DFT results

crystal; case; theory; remark; harmonic wavenumber [cm-1]
SiO2 (amorphous, surface OH: 4.1 nm⁻²); "band of the symmetric C-H stretch of CH3 bonded to C (one mode per cell) at the reacting site before the step O-H* + O-Ru(EtCp)* → (O)2Ru* + EtCpH (earlier: Ru(EtCp)(dmpd) binds at O-H and loses dmpd as Hdmpd; dmpd = 2,4-dimethylpentadienyl), lateral cell size 1.5 nm²"; rev-vdW-DF2; "such values missed their lab check in r2SCAN+rVV10; one small patch, and a learned potential made the glass"; 2937